Computed values

monoclinic In2GaAl3P6 (space group Cm, monoclinic) / DFT (PBE) (remark: doubtful) / mean electron mass: 0.32 m_e
gold / DFT (PBEsol) / density of states within about 0.2 eV of the Fermi level: 0.284 states/eV per atom / mean Fermi velocity: 13.34 10⁵ m/s
tetragonal ordered FeS0.5Se0.5 (space group P4mm, tetragonal), free-standing 2D crystal, layer count 2 / rev-vdW-DF2 (remark: doubtful) / cleavage energy: 0.4 J/m2
hexagonal ordered GaTe0.5Se0.5 (space group P-6m2, hexagonal) / PBE+D3(BJ) / lattice constant a: 3.938 Å / lattice constant c: 16.13 Å / density: 5.306 g/cm³ / mean distance to the nearest neighbour: 2.512 Å / mean distance from Te to its 3 nearest neighbours: 2.640 Å
hexagonal PtSTe (space group P63mc, hexagonal), free-standing 2D crystal, layer count 2 / PBE+D3(BJ) / mean distance to the nearest neighbour: 2.545 Å / height between the outermost atoms: 8.508 Å / mean spacing of the layers: 5.462 Å
rhombohedral ordered Cd0.5Zn0.5S (space group R3m, rhombohedral), point defect Ga_Zn, on 1 of 7 sublattice sites / PET-OMat-S (machine-learned potential) / substitution energy: 0.9 eV
monoclinic Bi2InSbTeSe5 (space group Cm, monoclinic) / PET-OMat-S+D3(BJ) (machine-learned potential) / shear modulus (Hill average): 16.72 GPa / Young's modulus (Hill average): 43.18 GPa / highest zone-centre vibration of the computed cell: 185.5 cm⁻¹ / energy of mixing from Bi2InSbTe6 and Bi2InSbSe6 in the Cm structure: 5.115 meV/atom / Poisson's ratio (Hill average): 0.291
hexagonal Rh3Al (space group P63/mmc, hexagonal), point defect Ga_Al, on 1 of 6 sublattice sites / DFT (r2SCAN) / lattice constant a: 5.407 Å / lattice constant c: 4.335 Å / mean distance from the doped site to its 12 nearest neighbours: 2.690 Å / change in volume per atom: 0.140 %